DFT results

[r2SCAN meta-GGA] Mg3Pd4Ga2 intermetallic (space group #164): theoretical band gap = 0.0 eV
[HISS] Fe2PtNi4 intermetallic (space group #44): theoretical band gap = 0.0 eV
[DFT (PBEsol)] WSiC2 (space group #186): theoretical band gap = 0.0 eV
[HSE06 hybrid DFT] MnCoNi14 intermetallic (space group #38), -1.2% strain applied along the [010] axis: theoretical band gap = 0.0 eV
[r²SCAN+D3(BJ)-ATM] CCl3F3Si (space group #12), +0.8% strain applied along the [100] axis: theoretical band gap = 6.9 eV
[TM] Fe5Co2 intermetallic (space group #12): theoretical band gap = 0.0 eV
[DFT (PBEsol)] Ca3Cu2O5 (calcium copper oxide) (space group #71), -1% (010) biaxial strain: theoretical band gap = 0.0 eV
[optB88-vdW] Ta5Nb5Mn2 intermetallic (space group #47): theoretical band gap = 0.0 eV
[DFT (PBEsol)] Cu2CdSnS2Se2 (space group Amm2): theoretical band gap = 0.0 eV
[rSCAN] wurtzite-derived beryllium silicon nitride, -1.5% (001) biaxial strain: theoretical band gap = 5.7 eV
[optB88-vdW] C7H10O5 (space group #1), P = 2 GPa: theoretical band gap = 4.7 eV
[HSE06 hybrid DFT] UPb2 intermetallic (space group #65): theoretical band gap = 0.0 eV